Computed values

Compound; System; Method; Remark; Relative permittivity εr in the c direction from the D–E chord between ±1 MV/cm; Induced polarization along c at 1 MV/cm [μC cm⁻²]; Stored energy density U under an electric field of 1 MV/cm along c [J/cm³]
rock-salt MgO with 8 Be for Mg in 16 formula units; lowest arrangement found, stress-free, space group I41/a, pseudocubic axes a ≤ b ≤ c, single domain at 0 K and fixed strain; DFT (LDA); "not checked against measurements; the rock-salt cell is probably only metastable; the rock-salt cell is far from its ideal form; r2SCAN+rVV10 misses the rise in permittivity seen in real (Be,Mg)O films"; 8.41; 0.66; 0.33